DFT results

Within r²SCAN+D3(BJ), HfSn3S4Se2Te2 [Cm] (-2.4% biaxial strain in the (001) plane) is found to have a length of lattice vector a of 12.33 Å, a lattice parameter b of 7.379 Å, a c lattice constant of 9.102 Å, a density of 5.855 g cm⁻³, a mean nearest-neighbour (NN) spacing of 2.612 Å and a shortest Sn–X distance (X in the first shell) of 2.589 Å. TlHf₂C MAX phase was studied in r²SCAN, where its atomic volume equals 17.7 Å³/atom.